Computed values

- clean Cu(100), ordered monolayer of the phosphonic acid C18H39O3P (R-PO(OH)2 → RPO3H* + ½ H2, R = octadecyl), 5.26 molecules per nm², 2 per cell: r2SCAN+rVV10 on rev-vdW-DF2 geometries (remark: not checked against measurements) work function of the uncoated surface 4.66 eV